formula & space group & case & theory & remark & result \\
\hline
AuCuSn$_2$ & Imm2 & - & DFT (PBEsol) & - & density of states within about 0.2 eV of the Fermi level 0.311 states/eV per atom \\
TiTaC & - & (11-20) film, about 9 Å thick, with V for the outermost Ta & DFT (PBEsol) & - & density of states within about 0.2 eV of the Fermi level 0.826 states/eV per atom \\
fcc indium metal & - & - & DFT (PBEsol) & - & density of states within about 0.2 eV of the Fermi level 0.459 states/eV per atom; mean Fermi velocity 14.14 10⁵ m/s \\
Ge$_5$SiW$_3$(010) surface & Fmm2 & thickness t = 7.1 Å & r2SCAN meta-GGA & - & density of states within about 0.2 eV of the Fermi level 0.589 states/eV per atom \\
TiSi & Cmmm & (010) surface, 8.2 Å film & r2SCAN meta-GGA & - & density of states within about 0.2 eV of the Fermi level 0.756 states/eV per atom \\
palladium diarsenide(001) surface & Pa-3 & thickness t = 8.9 Å & DFT-LDA & - & density of states within about 0.2 eV of the Fermi level 0.436 states/eV per atom \\
IrPd$_2$(010) surface & Cmmm & thickness t = 5.8 Å & DFT (PBE) & - & density of states within about 0.2 eV of the Fermi level 1.870 states/eV per atom \\
dhcp palladium(10-10) surface & - & thickness t = 4.7 Å & rSCAN & - & density of states within about 0.2 eV of the Fermi level 1.625 states/eV per atom \\
rock-salt indium mononitride(001) surface & - & thickness t = 7.0 Å & DFT (PBE) & doubtful & density of states within about 0.2 eV of the Fermi level 0.119 states/eV per atom \\
PdSeTe(11-20) surface & P3m1 & thickness t = 7.9 Å & r²SCAN+rVV10 & - & density of states within about 0.2 eV of the Fermi level 0.480 states/eV per atom \\
MnP-type cobalt monophosphide & - & - & DFT-LDA & - & density of states within about 0.2 eV of the Fermi level 0.511 states/eV per atom \\
HfN$_4$Nb$_3$(100) surface & Imm2 & thickness t = 6.0 Å & r2SCAN meta-GGA & - & density of states within about 0.2 eV of the Fermi level 0.487 states/eV per atom \\
CoGeNiSi$_3$(11-20) surface & R3m & thickness t = 7.7 Å & r²SCAN+SOC & - & density of states within about 0.2 eV of the Fermi level 0.407 states/eV per atom \\
TaW & - & (100) surface slab, thickness ≈ 11 Å, Ru substituted for the outermost W & DFT (PBE) & - & density of states within about 0.2 eV of the Fermi level 0.856 states/eV per atom \\
Ge$_2$NiPt(010) surface & Pmn2$_1$ & thickness t = 11.2 Å & r2SCAN meta-GGA & - & density of states within about 0.2 eV of the Fermi level 0.362 states/eV per atom \\
HfZrNbN3 & Imm2 & (010) surface, 6.8 Å film & DFT (PBEsol) & - & density of states within about 0.2 eV of the Fermi level 0.312 states/eV per atom \\
HfZr2N3 & P-3m1 & - & DFT-LDA & - & density of states within about 0.2 eV of the Fermi level 0.304 states/eV per atom \\
AsNbP & - & (100) surface slab, thickness t ≈ 8 Å (ordered-cell indices), Ge substitution at the outermost As sites & DFT (PBEsol) & - & density of states within about 0.2 eV of the Fermi level 0.504 states/eV per atom \\
Pt3Cu & Pmmm & - & WC & - & density of states within about 0.2 eV of the Fermi level 1.388 states/eV per atom \\
ordered Zr$_{0.5}$Ti$_{0.5}$GeSi(100) surface & C2 & thickness t = 4.4 Å & DFT (PBE) & - & density of states within about 0.2 eV of the Fermi level 0.572 states/eV per atom \\
GaInNSb & Cm & - & DFT-LDA & doubtful & density of states within about 0.2 eV of the Fermi level 0.258 states/eV per atom \\
tetragonal rutile vanadium(IV) oxide & - & - & PBE+D2 & - & density of states within about 0.2 eV of the Fermi level 0.491 states/eV per atom; spin polarisation near the Fermi level 91.07 %; largest spin moment on one atom 0.813 μB \\
MgPb & Pmma & (001) surface, 5.3 Å film & DFT-LDA & - & density of states within about 0.2 eV of the Fermi level 0.513 states/eV per atom \\
L10 PdAu & P4/mmm & (110) surface, 8.0 Å film & r2SCAN meta-GGA & doubtful & density of states within about 0.2 eV of the Fermi level 0.869 states/eV per atom \\